First-principles data

rhombohedral MgSnBi2 [R3m, #160] was studied in DFT (PBE), where its DOS near E_F (about ±0.2 eV) equals 0.206 states/eV per atom and its mean Fermi velocity ⟨v_F⟩ equals 4.038 10⁵ m/s.
Within PBE0@PBE, a sheet of Sn3S4Se2 [C2/m] (1 layer) is found to have a computed smallest direct gap of 2.387 eV.
Within DFT (PBE), the trigonal copper iron diselenide(11-20) surface [P3m1, #156] (3.9 Å thick) is found to have a work function φ of 5.10 eV.
the cubic CsKSe(110) surface [F-43m, #216] (14.2 Å thick) was studied in HSEsol, where its ionization potential equals 3.95 eV.
the trigonal YAl2Ge2(11-20) surface [P-3m1, #164] (8.5 Å thick) was studied in DFT (PBEsol), where its average nearest-neighbor distance equals 2.610 angstrom, its slab thickness between the outermost nuclei equals 6.767 angstrom and its shortest interatomic contact equals 2.533 angstrom.
A 2D form of PbFCl-type calcium hydride bromide (2-layer) was studied in HSE06@PBE, where its computed smallest direct gap equals 5.529 eV.
the orthorhombic platinum monosilicide(010) surface (5.4 Å thick) was studied in DFT-LDA, where its DOS near E_F (about ±0.2 eV) equals 0.379 states/eV per atom.
The (010) surface of Zn2SSe [Cm] (5.8 Å film) was studied in PBE0@PBE, where its computed smallest direct gap equals 4.302 eV.